First-principles data

Compound	Symmetry	System	Theory	Result
scheelite-type calcium selenate	-	N at the O position, 1 in 16	HSE06@PBE	calculated highest occupied to lowest unoccupied eigenvalue gap 2.798 eV; total magnetization of the cell 1 μB; max. atomic spin moment ms 0.289 μB
wurtzite cadmium oxide	-	under -1% of biaxial strain in the (0001) plane	PBE+D3(BJ)	calculated highest occupied to lowest unoccupied eigenvalue gap 0.000 eV
FeTaO₄ (iron(III) tantalate)	P2₁/c, monoclinic	neutral vacancy on the Ta sublattice, 36-atom cell	WC	calculated highest occupied to lowest unoccupied eigenvalue gap 0.000 eV
ordered Ge₂.₅Si₀.₅N₄	Pm, monoclinic	neutral vacancy on the N sublattice (site 6 of 8), 28-atom cell	LAK	calculated highest occupied to lowest unoccupied eigenvalue gap 0.000 eV